First-principles data

| formula | space group | system | theory | remark | result |
|---|---|---|---|---|---|
| loss of one I atom from adsorbed SiI₃CH₂CHCH₂ to the Co/Si-terminated CoSi(100) surface, leaving SiI₂CH₂CHCH₂* and I* | - | - | RPBE//rev-vdW-DF2 | - | activation energy from the adsorbed reactant 0.25 eV; transition-state energy relative to the gas-phase reactant -0.28 eV |
| formation of TiCpCl2* and AlH₃Cl* from TiCpCl3* and AlH₃* on the Al-terminated γ-TiAl(110) slab | - | - | rev-vdW-DF2 | this method puts whole depositions too far uphill; a bond is so stretched that an adsorbate may be little more than its pieces | ΔE_r (each adsorbed species calculated separately) -1.45 eV |
| non-crystalline AlOF | - | reaction AlCl* + F* + HCl(g) → AlCl2* + HF(g) at a top Al atom (originally bonded to 4 F and 2 O), reconstructed surface, 1.39 nm² cell | HSE06-D3(BJ)//r²SCAN+rVV10 | not checked against measurements; a state may be metastable; one site of one small amorphous model | ΔE of ligand uptake 0.29 eV |
| HfZrO4 | Pc | vacancy of Zr, polar orthorhombic phase, Hf and Zr in alternate (001) planes, charge -2 | r²SCAN | - | average Bader charge of 4 Hf atoms 3.4 Å from the defect center 2.65 e; Q_Zr (Bader, single atom at r = 3.4 Å from the defect centre) 2.66 e; Q_Zr (Bader, single atom at r = 3.5 Å from the defect centre) 2.66 e; average Bader charge of 2 O atoms 3.6 Å from the defect center -1.32 e; Q_Zr (Bader, single atom at r = 3.8 Å from the defect centre) 2.63 e |
| Sr-substituted m-phase Hf₀.₇₅Zr₀.₂₅O₂ (P21/c) with a Sr cation fraction of 3.12% and a compensating O-vacancy fraction of 1.56% | - | cell and ions relaxed to zero stress, single Hf₂₃Zr₈SrO₆₃ SQS cell | r²SCAN | not checked against measurements | smallest pseudocubic lattice constant 5.135 Å; intermediate pseudocubic lattice constant 5.208 Å; largest pseudocubic lattice parameter 5.314 Å |
| dissociation step *CH₃OH → *CH₃ + *OH on F/Mo(110) with 10.7 F atoms per nm² already on the surface | - | in-plane cell area 1.12 nm² | r²SCAN+rVV10//rev-vdW-DF2 | not checked against measurements; the layer rearranges into a lower form than its reference; the layer has a lower arrangement that the search missed | ΔE_r (each adsorbed species calculated separately) -1.48 eV |
| mono-F-terminated Si(111), one F per top-layer Si | - | etch step (*Si)3Si• + SF6(g) → (*Si)3SiF + SF5(g) (the dangling bond taking F from SF6), surface area of 1.15 nm² per cell | transition-state theory on rev-vdW-DF2//r²SCAN+rVV10 | r2SCAN+rVV10 missed its lab check on barriers; semilocal DFT tends to lower or remove radicals' barriers | log10 r (r in s⁻¹ per free site) from the gas phase at 1 Torr, 25 °C 3.3; log10 r (r in s⁻¹ per free site) from the gas phase at 1 Torr, 250 °C 3.4; log10 r (r in s⁻¹ per free site) from the gas phase at 1 Torr, 600 °C 3.8; log10 of the rate coefficient in s⁻¹ for crossing the activation barrier from the adsorbed state, 25 °C 11.5 |
| HfO₂:Mg (Pca2₁, 3.12% cation-site substitution, 1.56% of O sites vacant for charge balance) | - | film orientation (001), biaxial strain -1%, one Hf₃₁MgO₆₃ SQS, switching path: uniform, polar ↔ spacer layer swap | r²SCAN+rVV10 | - | anion switching displacement relative to the cations (mean) 0.564 Å; effective charge per anion over the polarization reversal path -1.99 e |
| β-Ga2O3 | C2/m | vacancy of O, charge 0, on the O site with 3 Ga at 1.84 to 1.94 Å, atom: Ga with 3 O at 1.88 to 1.93 Å and 1 Ga at 2.51 Å, 1.6 Å from the defect | r²SCAN | the vacancy's electrons may be shared out unevenly | ground-state partial charge on gallium from Bader analysis 1.32 e; Δq_Bader(Ga) relative to the pristine bulk -0.59 e |
| the gas-phase reaction RuBr → Ru + Br | - | - | a collision-limit estimate on ωB97M-V//PBE0-D3(BJ) | not checked against measurements; spin-orbit coupling is treated only roughly | log₁₀ of the upper-bound high-pressure-limit rate coefficient in s⁻¹ at 200 °C -19.7; log₁₀ of the upper-bound high-pressure-limit rate coefficient in s⁻¹ at 300 °C -13.7; log₁₀ of the upper-bound high-pressure-limit rate coefficient in s⁻¹ at 400 °C -9.5 |
| α-Al₂O₃ | - | germanium substituting for aluminum | r²SCAN | - | nearest-neighbour distance d_NN of Ge (neighbour: O), charge +1 1.85 Å; distance of the Ge atom from the lattice site, charge +1 0.01 Å; nearest-neighbour distance d_NN of Ge (neighbour: O), charge -2 2.04 Å; distance of the Ge atom from the lattice site, charge -2 0.73 Å; nearest-neighbour distance d_NN of Ge (neighbour: O), charge -3 2.05 Å; distance of the Ge atom from the lattice site, charge -3 0.76 Å |
| clean (100) surface of TiN | - | reaction MoO2Cl2 → MoO2Cl* + Cl* at a full inhibitor layer of butylamine (bound by BuNH2 → C4H10N* + ½ H2; 5.6 per nm²), A = 1.78 nm² per cell | r²SCAN+rVV10 | not checked against measurements; the inhibitors move aside, over an unknown barrier | reaction energy from the separated reactants to the adsorbed products -3.75 eV |
| an isolated pair of neutral Mn and Xe atoms | - | lowest electronic state found, classical scattering by the repulsive part of the potential, Mn striking Xe at rest, by laboratory energy | scalar-relativistic r²SCAN | not checked against measurements | stopping cross section due to elastic nuclear collisions at 142 eV 274 eV Å²; stopping cross section due to elastic nuclear collisions at 426 eV 505 eV Å²; stopping cross section due to elastic nuclear collisions at 1418 eV 889 eV Å²; stopping cross section due to elastic nuclear collisions at 4255 eV 1400 eV Å² |
| the aqueous cleavage of the Si-Ge bond of SiH2(GeH3)-GeH3 (a cluster model of SiGe) by two HF | - | 3 further explicit waters, etchant at 1 mol/L, its parts already together, direct path with no adduct | B3LYP-D4/C-PCM | this method missed its lab check; ωB97M-V's barriers for Ge and SiGe are far above those from measured etch rates | free-energy increase ΔG at 25 °C between the two states identified by ωB97M-V as setting the barrier 123.2 kJ mol⁻¹ |
| the reaction NHNH* → 2 NH* on Ru(0001) | - | - | rev-vdW-DF2 | this method missed its lab check | activation energy from the adsorbed reactant 0.68 eV; transition-state energy relative to the gas-phase reactant -1.94 eV |
| gaseous WOF | - | name: fluorooxotungsten | r²SCAN-D4//ωB97X-D3(BJ) | the doublet is spin-contaminated, so the true gap may differ much | ΔE_elec (doublet − quartet) 0.33 eV |
| gaseous GeBr | - | name: bromogermylidyne radical | ωB97X-D3(BJ) | - | Hirshfeld charge of the germanium atom 0.18 e; Hirshfeld charge of the bromine atom -0.18 e; Hirshfeld spin population on the Ge atom 0.90; Hirshfeld spin population on the Br atom 0.10 |
| clean Si0.75Ge0.25(001)-2×1 | - | band of the wag of SiH2 bonded to Si (mixed with the wag of H bonded to two Si; one mode per cell) at the reacting site after the step Si2H6(g) → Si2H5* + H* (at the two atoms of one dimer (bare Si and bare Si)), in-plane cell area of 2.4 nm² | rev-vdW-DF2 | the product may have lower forms | harmonic wavenumber 787 cm-1 |
| Si–N bond-breaking reaction of Si(NHSiH₃)₂(OH)-NHSiH₃ (a cluster representing silicon nitride) with HF and HCl in water | - | 3 additional explicit water molecules, 1 M preassociated etchant, associative pathway | r²SCAN-D4/SMD//B3LYP-D4 | this method missed its lab check; ωB97M-V's Si-N barriers are far below those from measured etch rates | ΔG‡(25 °C, largest rise from reactants or any earlier minimum) 31.7 kJ mol⁻¹; log10 of the pseudo-first-order Eyring rate constant per bond in s⁻¹ at 25 °C and 1 mol/L preassociated etchant 7.2 |
| gas-phase reaction TeH(NHMe) → Te + MeNH2 | - | - | r²SCAN-D4//PBE0-D3(BJ) | not checked against measurements; spin-orbit coupling is treated only roughly | enthalpy of reaction at 298 K 54.0 kJ mol⁻¹ |
| amorphous In₂O₃ (a-In₂O₃) | - | In atom (neighbours O at 2.08, 2.16, 2.17, 2.21 and 2.26 Å; H at 1.98 Å; nearest metal In at 3.30 Å; 1.98 Å from the defect) at an O vacancy holding one H (charge +1; as H on metal; the missing O was bonded to 3 In; nearest metals In at 2.0 Å, In at 2.2 Å, In at 2.5 Å, In at 3.2 Å and In at 3.7 Å) | r²SCAN ΔSCF | not checked against measurements; a learned potential made the glass; without the cell's charged background, about 0.2 eV higher per unit of positive charge | In 3d core-level shift (CLS) from the mean In binding energy in the pristine film -0.16 eV |
| amorphous In-Ga-Zn oxide (In:Ga:Zn = 1:4:1) | - | O atom (bonded to 1 In and 2 Ga at 1.84 to 2.07 Å), defect-free, quenched sample 1 | LAK on r²SCAN geometries | such values missed their lab check; a learned potential made the glass | ¹⁷O quadrupole coupling constant (C_Q) 4.53 MHz |
| a-HfO₂ with a surface OH coverage of 6.7 per nm² | - | reaction O-H* + HfCp(NMe2)3 → O-Hf(C5H5)(NMe2)2* + HNMe2 (HfCp(NMe2)3 = (cyclopentadienyl)tris(dimethylamido)hafnium) at a full inhibitor layer of butanoic acid (bound by nPrCOOH + OH* → C4H7O2* + H2O; 5.0 per nm²), less one molecule per cell,, A = 1.19 nm² per cell | optB88-vdW//r²SCAN+rVV10 | not checked against measurements; a surface atom is drawn up, over an unknown barrier; an unconfirmed saddle; one patch of a glass that a learned potential made | energy of the transition state with respect to the separated reactants 0.61 eV; E_a from the adsorbed state 1.87 eV; inhibitor-induced shift in transition-state energy (inhibited minus uninhibited surface, each at its best site) 2.35 eV |
| In-Zn-O in the amorphous phase (In:Zn at. ratio 2:1) | - | O atom (bonded to 3 In and 1 Zn; 3.45 Å from the defect) at interstitial H (charge -1; as a hydroxyl; nearest metals Zn at 2.5 Å, Zn at 2.6 Å, In at 2.6 Å, In at 2.6 Å and In at 2.8 Å) | r²SCAN | not checked against measurements; a learned potential made the glass; it may ionize in a larger cell; metals trap two of the electrons, and in HSE06 such forms are almost never as stable as charge +1; includes a lasting rearrangement of the glass; without the cell's charged background, about 0.2 eV higher per unit of positive charge; with the core hole its sign may differ | O 1s binding energy shift in the initial-state approximation, relative to the O mean in the pristine film 0.38 eV; initial-state chemical shift of the O 1s XPS binding energy from the same atom's defect-free value 0.07 eV |
| gas-phase dissociation W(OMe)⁺ → W + OCH3⁺ (rearranged) | - | - | ωB97M-V//ωB97X-D3(BJ) | not checked against measurements; includes a large, rough spin-orbit shift; a ground state's spin is unsure | energy of dissociation at 0 K 4.11 eV |
| gas-phase reaction SiCl3(OtBu) → SiCl3(OH) + Me2C=CH2 | - | - | ωB97M-V//PBE0-D3(BJ) | not checked against measurements | H_TS − H_reactants at 298 K, single step 190.3 kJ mol⁻¹; Δ‡G (one step, 298 K, 1 bar) 185 kJ mol⁻¹; Δ‡G (one step, 500 K, 1 bar) 182 kJ mol⁻¹; Δ‡G (one step, 700 K, 1 bar) 180 kJ mol⁻¹ |
| amorphous SiO2 with 4.1 OH per nm² | - | Ru atom (in a molecule with no bond to the surface; bonded to 10 C) of intact adsorbed (benzene)(1,3-cyclohexadiene)ruthenium, coverage 0.69 per nm² | r²SCAN ΔSCF on r²SCAN+rVV10 geometries | not checked against measurements; one small patch, and a learned potential made the glass; the surface is metastable, as it has a lower form; less sure for a transition metal in a compound | core-level Ru 3d5/2 binding-energy shift (relative to Ru bonded to 10 C in gaseous Ru(C6H6)(chd)) 0.20 eV; initial-state part of the Ru 3d5/2 shift (relative to Ru bonded to 10 C in gaseous Ru(C6H6)(chd)) 0.81 eV; final-state (screening) part of the Ru 3d5/2 shift (relative to Ru bonded to 10 C in gaseous Ru(C6H6)(chd)) -0.61 eV |
| the Σ3 (111)[1-10] symmetric tilt grain boundary in rock-salt MgO | - | - | r²SCAN | - | radius of the largest sphere that contains no nucleus 1.83 Å |
| clean W(110) surface | - | reaction HfCp(OMe)3 → C8H13HfO3* + H* (by C-H scission; HfCp(OMe)3 = (cyclopentadienyl)trimethoxohafnium) at a full inhibitor layer of (dimethylamino)trimethylsilane (bound by SiMe3(NMe2) → SiC5H14N* + ½ H2; 2.0 per nm²), less one molecule per cell,, A = 1.48 nm² per cell | optB88-vdW//r²SCAN+rVV10 | not checked against measurements | energy of the transition state with respect to the separated reactants -1.79 eV; E_a from the adsorbed state 1.11 eV; inhibitor-induced shift in transition-state energy (inhibited minus uninhibited surface, each at its best site) 0.65 eV |
| amorphous InGaZnO₄ quenched at 3 K/ps | - | In atom (bonded to 5 O; 3.67 Å from the defect) at interstitial H (charge +1; as a hydroxyl; nearest metals Zn at 2.4 Å, Zn at 2.5 Å, In at 2.6 Å, In at 2.8 Å and Ga at 3.3 Å) | r²SCAN | such values missed their lab check, which had only other elements; a learned potential made the glass | ¹¹⁵In nuclear quadrupole coupling constant (C_Q) 217 MHz; asymmetry parameter η of the electric field gradient tensor 0.45 |
| gas-phase dissociation TaCl4(SMe)⁻ → TaCl4⁻ + SMe | - | - | ωB97M-V//ωB97X-D3(BJ) | not checked against measurements; a ground state's spin is unsure | energy of dissociation at 0 K 3.30 eV |
| ZrO₂:Gd (Pca2₁, 6.25% cation-site substitution, 1.56% of O sites vacant for charge balance) | - | film constrained in plane to the (001) net of the polar phase, biaxially strained by 0%, own lowest-energy orientation, alloy modeled by one Zr₃₀Gd₂O₆₃ SQS | HSE06 on r²SCAN+rVV10 geometries | not checked against measurements; 4f levels left out | calculated E_g (counting any defect levels) 5.0 eV |